Relaxed structures from a DFT study of the reaction O-Sb(OEt)2* + H2O + H2O → O-Sb(OH)(OEt)* + EtOH + H2O (co-reactant's ligand exchange; following O-H* + Sb(OEt)3 → O-Sb(OEt)2* + EtOH; the grafted Sb is bonded to one O of the surface) on α-cristobalite SiO2(101) with 4.9 single silanols per nm²

They can include metastable forms and reference structures, such as a clean host or a free molecule. Learned potentials proposed many of the starting structures, and made any amorphous part.

A slab (C2H21O66SbSi32), relaxed in r2SCAN+rVV10 with the first 40 atoms held:
122
Lattice="12.8567 0 0 -2.0524 12.6918 0 0 0 25" pbc="T T F"
H 7.08 2.814 6
H 3.353 5.987 6
H -0.375 9.16 6
H 8.755 12.333 6
H 1.73 0.184 6.474
H 10.859 3.357 6.474
H 7.132 6.53 6.474
H 3.405 9.703 6.474
O 5.86 1.102 7.332
O 2.133 4.275 7.332
O 11.262 7.448 7.332
O 7.535 10.621 7.332
Si 6.589 2.542 7.355
Si 2.862 5.715 7.355
Si -0.866 8.888 7.355
Si 8.264 12.061 7.355
Si 2.254 0.295 7.843
O 9.267 0.518 7.774
Si 11.383 3.467 7.843
O 5.539 3.691 7.774
Si 7.656 6.64 7.843
O 1.812 6.864 7.774
Si 3.929 9.813 7.843
O 10.941 10.037 7.774
O 0 2.816 7.898
O 9.129 5.989 7.898
O 5.402 9.162 7.898
O 1.675 12.335 7.898
Si 5.232 0.017 8.345
O 2.383 1.84 8.29
Si 1.505 3.19 8.345
O 11.512 5.013 8.29
Si 10.634 6.363 8.345
O 7.785 8.186 8.29
Si 6.907 9.536 8.345
O 4.058 11.358 8.29
O 7.806 2.577 8.414
O 4.078 5.75 8.414
O 0.351 8.923 8.414
O 9.481 12.096 8.414
Si 9.109 1.721 8.85
Si 10.773 11.237 8.847
O 10.408 2.679 8.862
Si 5.378 4.891 8.85
O 6.679 5.848 8.863
Si 1.651 8.065 8.854
O 2.952 9.022 8.864
O -0.774 12.185 8.867
O 5.244 0.636 9.837
O 1.542 3.827 9.825
O 10.683 7.011 9.819
O 6.9 10.178 9.83
O 5.194 4.295 10.34
O 10.504 10.659 10.33
O 8.951 1.15 10.351
O 1.475 7.49 10.355
O 0.166 2.096 11.233
O 9.23 5.318 11.19
Si 4.617 0.385 11.303
Si 0.903 3.539 11.273
Si 10.015 6.732 11.252
O 5.497 8.51 11.28
Si 6.283 9.927 11.299
O 1.791 11.653 11.288
O -0.151 4.714 11.624
O 8.987 7.922 11.6
O 3.601 1.586 11.669
O 5.276 11.117 11.714
Si 11.063 10.806 11.838
Si 9.456 1.369 11.876
Si 5.698 4.503 11.865
Si 1.948 7.671 11.894
O -0.324 10.148 11.908
O 10.922 0.744 12.122
O 7.175 3.893 12.089
O 3.425 7.07 12.14
O 5.816 6.071 12.223
O 9.581 2.935 12.253
Si 8.714 4.291 12.338
O 2.037 9.226 12.323
Si 1.169 10.588 12.341
O -1.638 12.355 12.268
O 5.798 0.413 12.406
Si 12.48 1.068 12.37
O 2.061 3.581 12.399
O 11.171 6.727 12.384
Si 4.976 7.44 12.385
O 7.481 9.932 12.384
Si -0.37 5.86 12.747
O 8.399 0.618 12.83
Si 3.387 2.737 12.796
O 4.667 3.727 12.836
O 0.905 6.852 12.825
Si 8.774 9.042 12.751
O 10.067 10.012 12.84
Si 5.092 12.297 12.812
O -0.134 1.746 13.835
O 8.915 5.009 13.793
O 1.16 11.275 13.794
O 5.181 8.051 13.878
H 0.784 1.746 14.144
O 3.046 2.11 14.247
H 9.809 4.951 14.157
O -0.711 5.167 14.183
H 8.694 7.384 14.246
H 6.096 8.184 14.159
O 8.429 8.308 14.164
H -0.349 4.287 14.338
O 4.943 11.77 14.334
H 4.439 10.969 14.579
H 3.698 1.529 14.694
H 2.752 7.564 14.819
H 5.511 0.106 15.171
O 3.142 10.154 15.516
O 4.631 0.276 15.559
Sb 1.558 11.303 15.685
C 2.433 7.838 15.822
H 1.37 8.097 15.788
H 4.327 8.721 16.329
C 3.268 8.982 16.343
H 2.541 6.963 16.468
H 3.001 9.228 17.379

A slab (C2H21O66SbSi32), relaxed in r2SCAN+rVV10 with the first 40 atoms held:
122
Lattice="12.8567 0 0 -2.0524 12.6918 0 0 0 25" pbc="T T F"
H 7.08 2.814 6
H 3.353 5.987 6
H -0.375 9.16 6
H 8.755 12.333 6
H 1.73 0.184 6.474
H 10.859 3.357 6.474
H 7.132 6.53 6.474
H 3.405 9.703 6.474
O 5.86 1.102 7.332
O 2.133 4.275 7.332
O 11.262 7.448 7.332
O 7.535 10.621 7.332
Si 6.589 2.542 7.355
Si 2.862 5.715 7.355
Si -0.866 8.888 7.355
Si 8.264 12.061 7.355
Si 2.254 0.295 7.843
O 9.267 0.518 7.774
Si 11.383 3.467 7.843
O 5.539 3.691 7.774
Si 7.656 6.64 7.843
O 1.812 6.864 7.774
Si 3.929 9.813 7.843
O 10.941 10.037 7.774
O 0 2.816 7.898
O 9.129 5.989 7.898
O 5.402 9.162 7.898
O 1.675 12.335 7.898
Si 5.232 0.017 8.345
O 2.383 1.84 8.29
Si 1.505 3.19 8.345
O 11.512 5.013 8.29
Si 10.634 6.363 8.345
O 7.785 8.186 8.29
Si 6.907 9.536 8.345
O 4.058 11.358 8.29
O 7.806 2.577 8.414
O 4.078 5.75 8.414
O 0.351 8.923 8.414
O 9.481 12.096 8.414
Si 10.776 11.237 8.85
Si 9.108 1.72 8.854
O 10.407 2.677 8.863
Si 5.378 4.893 8.854
O 6.681 5.848 8.863
Si 1.65 8.067 8.854
O 2.954 9.02 8.863
O -0.775 12.188 8.865
O 5.227 0.641 9.837
O 1.522 3.836 9.818
O 10.661 7.002 9.824
O 6.954 10.174 9.821
O 10.533 10.655 10.335
O 8.935 1.151 10.358
O 5.195 4.332 10.359
O 1.462 7.51 10.362
O 0.098 2.151 11.245
O 9.202 5.331 11.232
O 5.465 8.517 11.215
Si 6.267 9.925 11.249
Si 4.583 0.413 11.302
Si 0.862 3.58 11.262
Si 9.986 6.749 11.26
O 1.733 11.694 11.292
O -0.174 4.779 11.591
O 8.959 7.95 11.592
O 5.257 11.142 11.562
O 3.596 1.635 11.668
Si 9.412 1.358 11.894
Si 5.66 4.547 11.897
Si 1.922 7.711 11.902
Si 11.044 10.842 11.859
O -0.348 10.192 12.017
O 3.401 7.114 12.149
O 10.885 0.762 12.156
O 7.132 3.937 12.154
O -1.669 12.401 12.246
O 9.505 2.923 12.283
O 5.781 6.116 12.273
O 2.025 9.267 12.324
O 5.774 0.407 12.401
Si 12.444 1.107 12.386
O 2.024 3.631 12.377
Si 8.681 4.305 12.381
O 11.139 6.766 12.395
Si 4.948 7.493 12.366
O 7.41 9.932 12.395
Si 1.162 10.638 12.387
Si -0.394 5.899 12.74
Si 8.734 9.068 12.743
Si 5.048 12.244 12.729
O 8.358 0.564 12.832
Si 3.335 2.776 12.798
O 0.875 6.898 12.835
O 10.004 10.064 12.831
O 4.61 3.779 12.851
O -0.156 1.774 13.848
O 8.916 5.007 13.838
O 5.184 8.214 13.817
O 1.243 11.318 13.84
O 4.813 11.46 14.145
H 0.753 1.723 14.185
O 2.946 2.154 14.231
H 9.825 4.963 14.167
O -0.741 5.177 14.16
H 6.088 8.156 14.157
O 8.391 8.331 14.157
H 5.064 10.527 14.152
H -0.341 4.316 14.328
H 8.715 7.429 14.269
H 6.522 2.112 14.526
H 3.558 1.532 14.694
O 4.626 0.477 15.443
H 5.398 3.041 15.524
C 6.195 2.297 15.55
Sb 2.155 11.257 15.562
H 7.035 2.714 16.109
H 6.537 0.291 16.244
C 5.721 1.021 16.205
O 0.535 11.708 16.562
H 0.033 10.941 16.857
H 5.38 1.214 17.228
